[r²SCAN with semicore states] melt-quenched amorphous InGaZnO4 (quench rate 3 K/ps), O atom (bonded to 1 Ga and 2 Zn at 1.79 to 1.95 Å), defect-free quenched configuration #4 (remark: such values missed their lab check; a learned potential made the glass): quadrupole coupling C_Q of ¹⁷O = 3.43 MHz